Calculated properties

* KLiSnS2 (C2/m), at 3 GPa: r2SCAN (remark: without LO-TO splitting) highest Γ-point phonon frequency 494 cm⁻¹
* Ta3Si4 (I4/mmm): PET-OMat-S (machine-learned potential) elastic stiffness coefficient c44 118.0 GPa, polycrystalline Poisson's ratio ν (Hill average) 0.262, longitudinal wave velocity of the polycrystalline aggregate 5.494 km s⁻¹, polycrystalline shear wave velocity 3.122 km s⁻¹, Debye temperature (elastic) 415.6 K
* Nb4SnC2P (P-6m2): HSE06 mean atomic volume 15 A^3/atom
* NbWS3Te (P3m1): HSE06+D3(BJ) elastic stiffness coefficient c33 102.2 GPa, elastic stiffness coefficient c44 18.73 GPa, polycrystalline Poisson's ratio ν (Hill average) 0.240